DFT results

compound  case  method  remark  result
C on Si's site with added H near the interface of pseudomorphic Si0.75Ge0.25 on Si(001)  3.4 Å into the Si from interface 1  HISS  one site in one model; shallow levels aren't counted  charge state with minimum formation energy at the Si$_{0.75}$Ge$_{0.25}$ VBM 1 e; thermodynamically stable charge state at E$_F$ = E$_{CBM}$ in Si$_{0.75}$Ge$_{0.25}$ -1 e
β-Si3N4(0001) with 6.0 NH2 and 6.0 NH per nm²  reaction N-H* + TiF4 → N-TiF3* + HF (first ligand exchange), 1.50 nm² cell  r2SCAN+rVV10  -  newly formed Ti–N bond distance in the final state 1.83 Å
the reaction CHCHCHCHCCHCH* → CHCHCCHCHCHC* + H* on Ni/Si-terminated NiSi(010) (axes b < a < c)  -  rev-vdW-DF2  this method missed its lab check  activation energy from the adsorbed reactant 0.96 eV
shorted capacitor of wurtzite Al0.67Sc0.33N (0001) on Ti-ended TiN(111) and under W(110)  8 cation planes thick, ordered alloy with zigzag chains of the rarer cation, rock-salt TiN and bcc W strained to fit the film, abrupt single-domain model, at the top electrode  LDA on r2SCAN+rVV10 geometries  the same calculation in r2SCAN+rVV10 missed its lab check; the bottom electrode is strained by up to 5.6%; includes any change in the interface's bonding  n-type SBH difference between polarization states (away from minus toward the electrode) -0.40 eV